Simulation summary

[r2SCAN+rVV10] orthorhombic Pb2SnS3 in Amm2, orthorhombic, -1.5% [001] uniaxial strain, lateral dimensions fixed: average distance from each atom to its closest neighbor = 2.646 Å, distance from tin to the closest atom in its first coordination shell = 2.523 Å, maximum distance from Sn to its first-shell neighbors = 2.523 Å
[DFT (r2SCAN)] monoclinic Sr3SnGe5P6 in Cm, monoclinic, in the unit cell of Ca3SnGe5P6: average distance from each atom to its closest neighbor = 2.588 Å, ⟨d⟩ from the Sr site to its 6 NNs = 2.994 Å